Compound  Symmetry  System  Theory  Remark  Result
TlSbTeO6 (11-20)  P312  10.6 Å thick  HISS  -  ionization energy 8.38 eV
Sn3Ge8Si3  P1  In on the Si site (InSi) (next to 4 Ge), site fraction 1/6  HSE06  -  substitution energy 0.30 eV
CaRh2Ge2  P4/nmm  -  vdW-DF2  -  density of states within about 0.4 eV of the Fermi level 0.484 states/eV per atom
Cu3Ag6Pd3Sn4  Cm  -  GAM  -  density of states within about 0.4 eV of the Fermi level 0.327 states/eV per atom
Ca2SnO4  Pbam  Ge substituting for Sn, 1 in 8  HSE06  doubtful: it includes the strain energy of another functional's geometry  substitution energy 0.32 eV
CaCoO2  Cmmm  -  HISS  -  largest spin moment on one atom 2.688 μB
VOF  P41212  -  r2SCAN  -  largest spin moment on one atom 1.645 μB
HgTeSe2  C2/m  neutral Te on the Hg site (TeHg), 36-site supercell, all Δμ = 0 relative to the elemental phases  MS0  doubtful: it includes the strain energy of another functional's geometry  formation energy 1.16 eV
ScPd2Cu (100)  I4/mmm  8.0 Å thick  r²SCAN+SOC  -  work function 3.96 eV
SnZnO2 (001)  P-1  22.2 Å thick  HSE06  -  ionization energy 5.78 eV
Sc8Se7N  I4/mmm  widely separated impurity pair  MS1  -  density of states within about 0.4 eV of the Fermi level 0.521 states/eV per atom
FeCo2Pt  P4/mmm  -  PBEsol  -  density of states within about 0.4 eV of the Fermi level 1.073 states/eV per atom; spin polarisation near the Fermi level -36.58 %; largest spin moment on one atom 2.760 μB
Li3TeF  Pm-3m  -  LDA  -  bulk modulus 48 GPa
NbCoSi  Pnma  -  r²SCAN+rVV10  -  volume 13.1 Å³ per atom
NaSO4 (001)  P-1  11.5 Å thick  r2SCAN  -  ionization energy 7.67 eV
Pb2CdSTe2 (10-10)  P-3m1  11.3 Å thick  MS1  -  calculated smallest direct gap 0.396 eV
Sr2TaNb4O9  P4/mmm  Se on the O site (SeO) (next to 2 Ta), site fraction 1/18  HSE03  -  density of states within about 0.4 eV of the Fermi level 0.162 states/eV per atom
RhBi2 (010)  P-1  12.8 Å thick  PBEsol  -  surface energy 0.83 J/m²
Co3Ga2Ge  Cmmm  neutral Ge-site vacancy (VGe), 24-site supercell, all Δμ = 0 relative to the elemental phases  HSE06  doubtful: it includes the strain energy of another functional's geometry  formation energy 2.04 eV
La3Ag2Zn (101)  P4/mmm  10.6 Å thick  HSE06  doubtful: it includes the strain energy of another functional's geometry  surface energy 1.05 J/m²
Ba2La2ZnW2O12  R-3  -  r2SCAN  -  lattice constant a 5.698 Å; lattice constant c 27.47 Å
HfZr2S3Te3  P1  -  rVV10  without LO-TO splitting  highest zone-center phonon 291 cm⁻¹
Sc2CuSe  Cmcm  -  HISS  -  calculated band gap 0.00 eV
NiZn2Al6 (10-10)  P-62m  6.0 Å thick  LDA  doubtful: it includes the strain energy of another functional's geometry  surface energy 1.28 J/m²
BaIr2O6  P-31m  -  TM  -  density of states within about 0.4 eV of the Fermi level 0.555 states/eV per atom
Ti2Ta  -  (10-11) film, about 9 Å thick, with Sc for the outermost Ti  N12-SX  -  calculated band gap 0.00 eV
moncheite (PtTe2)  -  -  SG4  -  density of states within about 0.4 eV of the Fermi level 0.401 states/eV per atom
Pb3SSeTe  C2/m  F on the S site (FS), site fraction 1/6  optPBE-vdW  doubtful: it includes the strain energy of another functional's geometry  substitution energy -1.63 eV
Ru3NiAl6  Amm2  neutral Al-site vacancy (VAl) (site 1 of 6), 30-site supercell, all Δμ = 0 relative to the elemental phases  WC  doubtful: it includes the strain energy of another functional's geometry  formation energy 3.62 eV
SiSn (100)  Pmna  4.2 Å thick hydrogen-passivated film  LDA  -  calculated smallest direct gap 1.751 eV
ZrTi2TaN4  P2/m  O substituting for N (next to 2 Ta, 3 Ti and 1 Zr), 1 in 16  PBEsol  -  density of states within about 0.4 eV of the Fermi level 0.388 states/eV per atom
TiVCoAl  F-43m  -  MACE-MPA-0+D3(BJ) (machine-learned potential)  -  formation energy -0.31 eV per atom